DFT results

* Ba4PtSe3 (Pm-3m): r²SCAN+rVV10 calculated band gap 2.5 eV
* ZnIn2Se3S (Amm2): HSE calculated band gap 1.6 eV
* LaGa2Al2 (I4/mmm): r²SCAN net magnetic moment 0.0 μB per atom
* Tl4Sn3Se5 (P-3m1): HSE calculated band gap 0.0 eV